Ag2 Ir2 O5 [Cmc21] / r2SCAN meta-GGA / volume 12 Å³/atom
Hf2 Hg1 Si1 Ta2 [F222] / r2SCAN meta-GGA / volume 19 Å³/atom
As1 Hf1 Mg2 [P3] / r2SCAN+rVV10 / volume 21 Å³/atom
Al2 Cu2 O5 [P2/c] / r2SCAN meta-GGA / volume 9 Å³/atom